Computed values

With HSE06 hybrid DFT, we obtain for orthorhombic Ca$_2$MgPd$_2$ [Immm] ((001) biaxial strain, ε = +2.4%) (remark: without LO-TO splitting) a highest zone-center phonon frequency of 244 cm⁻¹.
With DFT (PBEsol), we obtain for orthorhombic Sn$_3$Si$_2$Ge [Imm2] (remark: without LO-TO splitting) a highest zone-center phonon frequency of 379 cm⁻¹.